DFT results

At the r2SCAN level, Ge-doped GaSb (10^19.65 cm⁻³) grown at 650 °C with an anion share of 0 shows a log₁₀ of the valence-band hole concentration in cm⁻³ of 19.86, a thermal ionisation energy of the acceptor of 0.0103 eV, a log10 of the compensating charge density in cm⁻³ of 13.82 and a thermodynamic supersaturation of -0.564 eV. At the HSE06 configuration-coordinate curves, with band edges from PBE+U shifted to HSE06 level, Ca in 10 nm of Ga28In8N36 shows an e⁻ capture barrier of 0.799 eV. According to HSE06 hybrid DFT, actinium oxyiodide (space group #129) has a theoretical electronic band gap of 4.81 eV. At the r2SCAN meta-GGA level, DyTi$_2$Ga$_4$ (space group #139) shows a cell volume per atom of 17.6 Å3/atom.